| compound | space group | case | functional | result |
|---|---|---|---|---|
| monoclinic Ge3 Pb1 Si2 | Cm | +2.25% biaxial strain in the (100) plane | MACE-MPA-0 (machine-learned potential) | energy relative to the unstrained structure 5.220 meV per atom; average in-plane stress (tensile positive) 1.451 GPa |
| monoclinic As2 O7 Zn2 | C2/m | +1.2% biaxial strain in the (010) plane | MACE-MPA-0 (machine-learned potential) | energy relative to the unstrained structure 1.677 meV per atom; average in-plane stress (tensile positive) 1.780 GPa |
| Hf1 S1 Se5 Sn2 | - | freestanding sheet, -1.5% biaxial strain in its plane | MACE-MPA-0 (machine-learned potential) | energy relative to the unstrained structure 4.499 meV per atom; mean in-plane stress (σxx + σyy)/2 (negative in compression) -1.167 N/m |
| rhombohedral ordered Ge0.75Si0.25 | R3m | +2.4% shear strain between [0001] and [11-20] | DFT-PBE | energy relative to the unstrained structure 1.920 meV per atom; shear stress τ 1.114 GPa |
| SnSi3 | R3m | +3% uniaxial strain along [0001], other dimensions held | RPBE | energy relative to the unstrained structure 9.746 meV per atom; uniaxial normal stress (compression negative) 4.087 GPa |
| rhombohedral ordered NaCl0.8Br0.2 | R-3m | -2.25% biaxial strain in the (0001) plane, other dimensions held | PET-OMat-S (machine-learned potential) | energy relative to the unstrained structure 4.141 meV per atom; average in-plane stress (tensile positive) -1.322 GPa |
| trigonal O2 Se1 Y2 | P-3m1 | +1% uniaxial strain along [0001] | SevenNet-l3i5 (machine-learned potential) | energy relative to the unstrained structure 0.757 meV per atom; uniaxial normal stress (compression negative) 1.369 GPa |
| wurtzite Si0.5Ge0.5 | P63mc | -1.6% biaxial strain in the (0001) plane | DFT-PBE | energy relative to the unstrained structure 6.857 meV per atom; average in-plane stress (tensile positive) -3.208 GPa |